First-principles data

Q: What does r2SCAN give for monoclinic Hf<sub>3</sub>Pt<sub>4</sub>Si<sub>4</sub>Ta (Pm)?
A: The volume per atom is 16 Å^3/atom.

Task: estimate the EAM (force field) result for monoclinic Co<sub>2</sub>Ni<sub>6</sub>Pt (C2/m).
Answer: volume per atom 11 Å^3/atom

Q: What does r2SCAN give for tetragonal LaNiSc<sub>2</sub> (P4/mmm)?
A: The volume per atom is 23 Å^3/atom.

Task: estimate the MACE-MPA-0 (machine-learned potential) result for Ta4Mn6NiAu (P-3m1).
Answer: volume per atom 14 Å^3/atom

Task: estimate the r2SCAN result for TiTaW (P3m1).
Answer: volume per atom 17 Å^3/atom

Q: What does PBEsol give for orthorhombic CdPbSn<sub>2</sub>Te<sub>4</sub> (Imma)?
A: The volume per atom is 31 Å^3/atom.

Q: What does r2SCAN give for rhombohedral Co<sub>3</sub>Ge<sub>2</sub> (R-3m) (remark: doubtful)?
A: The volume per atom is 13 Å^3/atom.

Q: What does LDA give for hexagonal BiFeSbSc<sub>3</sub>Ti<sub>3</sub> (P-6) (remark: doubtful)?
A: The volume per atom is 19 Å^3/atom.

Q: What does MACE-MPA-0 (machine-learned potential) give for Sc2SbBi (Pbcm)?
A: The volume per atom is 27 Å^3/atom.

Q: What does PET-OMAD-S (machine-learned potential) give for orthorhombic magnesium germanium nitride?
A: The volume per atom is 12 Å^3/atom.

Q: What does PBEsol give for In2GaPAs2 (Pm)?
A: The volume per atom is 25 Å^3/atom.

Task: estimate the r2SCAN result for monoclinic Bi<sub>2</sub>FeHfO<sub>6</sub> (P2<sub>1</sub>/c).
Answer: volume per atom 13 Å^3/atom

Task: estimate the HSE06 result for Cd4HgSSe4 (Imm2).
Answer: volume per atom 28 Å^3/atom

Task: estimate the r2SCAN result for rhombohedral Mo<sub>4</sub>V (R-3m).
Answer: volume per atom 15 Å^3/atom

Task: estimate the HSE06 result for orthorhombic GaSe<sub>6</sub>Y<sub>3</sub> (Cmc2<sub>1</sub>).
Answer: volume per atom 26 Å^3/atom

Q: What does r2SCAN give for BaSr2S3 (C2/c)?
A: The volume per atom is 29 Å^3/atom.

Q: What does MACE-MPA-0 (machine-learned potential) give for Ir2NiCu2Al5 (Amm2)?
A: The volume per atom is 13 Å^3/atom.

Task: estimate the r2SCAN result for tetragonal FeRhTi<sub>4</sub> (P4/mmm).
Answer: volume per atom 15 Å^3/atom

Q: What does PET-OMat-S (machine-learned potential) give for orthorhombic CoIr<sub>2</sub>Ru<sub>2</sub> (Immm)?
A: The volume per atom is 14 Å^3/atom.

Q: What does PBEsol give for tetragonal Mo<sub>5</sub>Ta<sub>4</sub> (I4/mmm)?
A: The volume per atom is 16 Å^3/atom.

Q: What does HISS give for orthorhombic AlAs<sub>2</sub>Hf<sub>4</sub>Zr<sub>2</sub> (Amm2)?
A: The volume per atom is 20 Å^3/atom.

Task: estimate the r2SCAN+D3(BJ) result for orthorhombic AgCa<sub>4</sub>CuN<sub>2</sub> (Amm2).
Answer: volume per atom 19 Å^3/atom

Task: estimate the PBEsol result for orthorhombic PbSn<sub>3</sub>Te<sub>4</sub> (Cmmm).
Answer: volume per atom 32 Å^3/atom

Q: What does WC give for tetragonal AgIn<sub>4</sub> (I4/mmm)?
A: The volume per atom is 24 Å^3/atom.